Simulation summary

- zirconium at the coincidence-lattice interface of molybdenum (110) with the (0001) face of β-phase Si3N4, one impurity atom per 1.05 nm², near-coincidence match of 15:2 surface cells, in-plane rotation 19.5°, misfit accommodated by straining Si3N4 3.6% and 1.5%: RPBE (remark: not checked against measurements; an idealized interface, with no sites tried inside the Si3N4) segregation energy from a substitutional site in bulk Mo (negative if bound) (most stable site) -1.47 eV
- Al8Mo3 (space group C2/m), interstitial O next to a vacancy of Al, vacancy on the 4i Al site whose nearest neighbor is Mo at 2.55 Å, cell with β = 101°: r2SCAN (remark: not checked against measurements) formation energy relative to that of O's most stable site (extreme Al-rich limit, where a native defect costs no energy) 3.48 eV, formation energy relative to that of O's most stable site (extreme Mo-rich limit, where a native defect costs no energy) 0.93 eV, formation energy relative to that of O's most stable site (chemical potentials midway between their two extremes) 1.58 eV
- MoP (space group P-6m2, no. 187), free-standing 0.84 nm thick (10-10) film, 6-atomic-layer slab, asymmetric termination, ordered O adsorption on the P-terminated top side at a coverage of 9.7 × 10¹⁴ atoms/cm²: PBEsol on rescaled r2SCAN geometries density of states at the Fermi level (per atom of the conductor) 0.457 states/(eV atom)
- transition state for gas-phase oxidative addition of HF to Pt(CH3)2 to give PtH(CH3)2F, singlet pathway: ωB97X-D3(BJ) magnitude of the imaginary frequency 969 cm-1, total Hirshfeld charge on the first reactant's atoms 0.26 e
- β-ZrF4(100) with one added ZrF4 unit, reaction Zr* + F* + SiBr4(g) → ZrBr* + SiFBr3(g) at the added Zr atom (originally bonded to 6 F), 1.54 nm² cell: HSE06-D3(BJ)//r2SCAN+rVV10 (remark: not checked against measurements) reaction energy of the ligand's uptake -0.23 eV
- gaseous WCl5(thf)⁺, singlet, cation of: pentachloro(tetrahydrofuran)tungsten: ωB97X-D3(BJ) Hirshfeld charge on the W atom 0.63 e, least positive Hirshfeld charge on one Cl atom -0.01 e, most positive Hirshfeld charge on one Cl atom 0.07 e, Hirshfeld charge on the tetrahydrofuran ligand 0.38 e
- reaction Rh(EtCp)(cod)* → Rh(cyclo[CH2CH2CHCHCH2CHCHCH])(EtCp)* + H* on Rh(211) precovered with 7.3 CO per nm², 1.78 nm² cell, cod: 1,5-cyclooctadiene: harmonic transition-state theory on optB88-vdW//rev-vdW-DF2 (remark: the same calculation in rev-vdW-DF2 missed its lab check on clean surfaces' barriers; the saddle has no imaginary mode on a rigid slab; may be too fast, as any rise to the separated fragments isn't counted) log10 of the forward rate constant in s⁻¹ (200 °C) 2.6, log10 of the forward rate constant in s⁻¹ (300 °C) 4.3, log10 of the forward rate constant in s⁻¹ (400 °C) 5.6, log10 of the reaction probability per collision from the gas (300 °C, if the layer doesn't block it) 0.0
- YCl3(py) → YCl2(py) + Cl in the gas phase, py: pyridine: ωB97M-V//ωB97X-D3(BJ) (remark: not checked against measurements) bond dissociation energy at 0 K 5.23 eV